crystal	symmetry	method	g(EF) [per eV per atom]
PuRuB₄	Cmmm, No. 65	DFT (r2SCAN)	0.34
Ti2VGa	Ama2	DFT (r2SCAN)	0.82
HfAg4	I4/m	DFT (r2SCAN)	0.23
Ag₄InGa₂	Cmmm, No. 65	DFT (r2SCAN)	0.32
BiVS2	P-1	DFT (r2SCAN)	0.27
Pt₂Bi	C2/m, No. 12	DFT (r2SCAN)	0.52
Y₆Zn₂S₃	C2/m, No. 12	DFT (r2SCAN)	0.61
Ta₄BTe₄	Pbam, No. 55	r²SCAN+rVV10	0.45
Mg₅Rh₂Ag	Pbam, No. 55	DFT (r2SCAN)	0.49
Ti5Pd4In	Pmmm	DFT (r2SCAN)	0.77
Zr2Ni2Ga	Immm	DFT (r2SCAN)	0.70
Ti₂MoSn	Cmcm, No. 63	DFT (r2SCAN)	0.34